Formula; Symmetry; Method; Remark; Formation energy [eV atom⁻¹]
L12 NbRu3; -; r2SCAN; -; -0.15
GeSi3; Pmmn; HSE06; doubtful: it includes the strain energy of another functional's geometry; 0.01